When C3N2Ti3V2 (I4/mmm, No. 139) is calculated with r2SCAN, the electronic density of states near the Fermi level (within about 0.2 eV) is 0.431 states/eV per atom.
We ran r2SCAN+D3(BJ) on STa6Te3 (Amm2, No. 38) (at 2 GPa) (remark: doubtful) and found that its electronic density of states near the Fermi level (within about 0.2 eV) is 0.596 states/eV per atom.
When Al4AsGaN4 (I-4m2, No. 119) (-1.5% uniaxial strain along [001]) is calculated with r2SCAN, the electronic density of states near the Fermi level (within about 0.2 eV) is 0.097 states/eV per atom, the energy difference ΔE with respect to the unstrained lattice is 1.145 meV atom⁻¹ and the stress along the uniaxial loading direction (positive for tension) is -1.899 GPa.
When Ag2Cl5FTc (I4mm, No. 107) is calculated with PBEsol, the electronic density of states near the Fermi level (within about 0.2 eV) is 0.917 states/eV per atom.
When CoGa2MgRh4 (P4/mmm, No. 123) (+3.6% shear strain between [001] and [110]) is calculated with PBEsol, the electronic density of states near the Fermi level (within about 0.2 eV) is 0.783 states/eV per atom, the DOS spin polarization near E_F is -59.63 %, the highest spin magnetic moment among all atomic sites is 1.970 μB, the energy difference ΔE with respect to the unstrained lattice is 5.994 meV atom⁻¹ and the shear component of the stress tensor is 4.015 GPa.
When Se4TiZr (P2/m, No. 10) (-1% biaxial strain in the (001) plane) is calculated with rVV10, the electronic density of states near the Fermi level (within about 0.2 eV) is 0.221 states/eV per atom, the energy difference ΔE with respect to the unstrained lattice is 1.221 meV atom⁻¹ and the average in-plane stress (tensile positive) is -0.840 GPa.
When Ag2PSbSr2 (P-6m2, No. 187) (at 0.5 GPa) is calculated with r2SCAN, the electronic density of states near the Fermi level (within about 0.2 eV) is 0.012 states/eV per atom.
When CrPd2Ag6 (C2/m) is calculated with r2SCAN, the electronic density of states near the Fermi level (within about 0.2 eV) is 0.359 states/eV per atom, the DOS spin polarization near E_F is 24.13 % and the highest spin magnetic moment among all atomic sites is 3.868 μB.
When Co5Si3U (P4/mmm, No. 123) (+0.75% biaxial strain in the (001) plane) is calculated with HSE06, the electronic density of states near the Fermi level (within about 0.2 eV) is 0.256 states/eV per atom, the DOS spin polarization near E_F is 21.54 % and the highest spin magnetic moment among all atomic sites is 2.045 μB.
When AgAlCu2 (P4/mmm, No. 123) is calculated with r2SCAN, the electronic density of states near the Fermi level (within about 0.2 eV) is 0.266 states/eV per atom, the Fermi velocity averaged over the Fermi surface is 11.36 10⁵ m/s, the G_VRH is 37.72 GPa, the aggregate Young's modulus Y (VRH) is 103.5 GPa, the elastic stiffness c11 is 176.3 GPa and the elastic stiffness c12 is 94.11 GPa.
We ran r2SCAN-L on GePdSe4 (P2/m, No. 10) (+3% biaxial strain in the (100) plane) and found that its electronic density of states near the Fermi level (within about 0.2 eV) is 0.218 states/eV per atom.
When AlIr2V (Fm-3m, No. 225) (on the lattice of Mn2VAl) is calculated with MVS, the electronic density of states near the Fermi level (within about 0.2 eV) is 0.847 states/eV per atom, the Fermi velocity averaged over the Fermi surface is 2.021 10⁵ m/s, the DOS spin polarization near E_F is 95.98 % and the highest spin magnetic moment among all atomic sites is 1.367 μB.